Crystal; Space group; Method; Result
Ta2NiTe6; C2/m; r2SCAN+rVV10; "L* (CIELAB colour) 69; CIELAB a* (+ red, − green) 3; color parameter b* 3; chroma in the CIE L*a*b* colour space 4"
ZnAuSb₂; #8; DFT (r2SCAN); "real relative permittivity (n² − k²) at 633 nm -8.1; imaginary part of the relative permittivity at 633 nm 21"
HfBaS₃; #148; r2SCAN+rVV10 shifted to the HSE06 gap; "direct absorption onset at α = 1 μm⁻¹ 3.53 eV; computed absorption onset relative to the band gap 0.06 eV; direct absorption onset at α = 10 μm⁻¹ 3.70 eV; direct absorption coefficient at 589 nm 0.00 per μm; photovoltaic efficiency limit of a 0.5 μm film from direct optical transitions 1.1 %"
Na2Ca(SO4)2; C2/c; DFT (r2SCAN); "absolute value of the nuclear quadrupole coupling constant of calcium 2.17 MHz; highest Ca NQR frequency 0.453 MHz; electric field gradient (EFG) V_zz at sulfur nuclei 0.23 ×10²¹ V/m²; electric field gradient asymmetry η at the sulfur nucleus 0.84; absolute value of the nuclear quadrupole coupling constant of sulfur 0.383 MHz; highest S NQR frequency 0.213 MHz"
LuAu2In; Fm-3m; DFT (r2SCAN); "intraband plasma frequency 6.96 eV; root-mean-square Fermi velocity 9.77 ×10⁵ m/s; bulk resistivity × electron mean free path 10.8 ×10⁻¹⁶ Ω m²"
HfLa₃Rb₃Te₈; #166; r2SCAN+rVV10; computed E_gap 1.4 eV
Bi₃LaTe₆; #11; r2SCAN+rVV10; "modulus of rigidity 13.8 GPa; elastic modulus 36.2 GPa; Poisson's ratio 0.32; calculated density 7.14 g/cm³; bulk modulus 32.1 GPa; Ranganathan–Ostoja-Starzewski anisotropy index 1.2"
MgTi4Ir5; P4/mmm; DFT (r2SCAN); "λ at the reflectance dip 480 nm; reflectivity at the dip 51 %"